* L12 TaCo3, point defect Na(Ta), 1 in 8: PBEsol substitution energy 5.09 eV
* M-type GdTaO4 (space group C2/c), Cd substituting for Gd, 1 in 4: PBEsol substitution energy 8.74 eV
* Zr5CuSb3 (space group P63/mcm), Fe substituting for Cu, 1 in 4: HSE06 substitution energy 1.88 eV
* Sc6Ge2PS3 (space group P-1, #2), point defect Cl(S) (site 2 of 2), 1 in 9: r2SCAN substitution energy 1.08 eV
* HfOsP (space group P31m, #157), point defect As(P) (next to 6 Hf and 3 Os), 1 in 9: MACE-MPA-0 (machine-learned potential) substitution energy 0.93 eV
* TiIrZnGa (space group F-43m), Sn substituting for Ga, 1 in 8: r2SCAN+D3(BJ)-ATM substitution energy 1.21 eV
* Hf3Se (space group Cmcm), Zr substituting for Hf (15-fold site), 1 in 18: PBEsol substitution energy -0.23 eV
* WFeIr6 (space group P4/mmm), Au substituting for Ir (site 2 of 2), 1 in 24: PBEsol substitution energy 1.13 eV
* In4GaAlN6 (space group R3, #146), point defect C(N) (next to 4 In), 1 in 12: PBEsol (remark: doubtful) substitution energy 3.46 eV
* Sr4Au3Bi (space group I4/mmm, #139), point defect Ag(Au) (site 1 of 2), 1 in 15: HSE06 substitution energy 0.78 eV
* 6H-barium ruthenate, point defect Ca(Ba) (site 2 of 2), 1 in 6: BEEF-vdW (remark: doubtful: it includes the strain energy of another functional's geometry) substitution energy 0.67 eV
* In6AlN7 (space group R3m), Ga substituting for Al, 1 in 4: r2SCAN+D3(BJ) substitution energy 1.59 eV
* shortite Na2Ca2C3O9, point defect Ge(C) (site 1 of 2), 1 in 6: r2SCAN substitution energy 1.66 eV
* Ta7Se12 (space group C2/m, #12), point defect P(Se) (site 2 of 4), 1 in 24: rVV10 substitution energy 0.24 eV
* B2 CoFe (space group Pm-3m, #221), point defect Mo(Fe), 1 in 16: MACE-MPA-0 (machine-learned potential) substitution energy 1.08 eV
* Hf3Zr2CN4 (space group C2/m, #12), point defect W(Zr), 1 in 6: r2SCAN+rVV10 substitution energy 3.10 eV
* β-barium orthotitanate, point defect Ca(Ba) (8-fold site), 1 in 8: r2SCAN substitution energy 0.13 eV
* In4Ga4P3As5 (space group P3m1, #156), point defect Al(Ga) (site 3 of 4), 1 in 12: MACE-MPA-0+D3(BJ) (machine-learned potential) substitution energy -0.25 eV
* H2FePO5 (space group C2/c, #15), point defect Mn(Fe), 1 in 4: r2SCAN+rVV10 (remark: not the ground state; doubtful: the cell isn't fully relaxed) substitution energy -1.38 eV
* Sr2TaNb4O9 (space group P4/mmm), C substituting for O (next to 2 Ta), 1 in 18: PBEsol substitution energy 5.45 eV
* Au8In3 (space group C2/m, #12), point defect Sn(In) (next to 11 Au and 1 In), 1 in 9: PBEsol substitution energy 0.28 eV
* TiCo2Al5 (space group I4/mmm, #139), point defect Ni(Co), 1 in 8: r2SCAN+rVV10 substitution energy -0.35 eV
* AlB2-type magnesium diboride, point defect Ni(Mg), 1 in 8: HSE06 (remark: doubtful: it includes the strain energy of another functional's geometry) substitution energy 0.68 eV
* SrLaAuIn (space group F-43m, #216), point defect Ba(La), 1 in 8: r2SCAN+SOC substitution energy 0.32 eV